Computed values

hydroxylated monoclinic HfO₂(-111) surface (2.3 terminal OH/nm², 2.3 bridging OH/nm²), surface Hf atom (bonded to 6 O, and to N of the adsorbate; 1.8 Å below the adsorbate-free surface's top heavy atom) beside intact adsorbed NH3, coverage 0.76 per nm² | HSE06 ΔSCF on r²SCAN+rVV10 geometries (remark: its lab check passed, but had no case like this; less sure for a transition metal in a compound) | core-level Hf 4f7/2 binding-energy shift (relative to the substrate's own line) 0.13 eV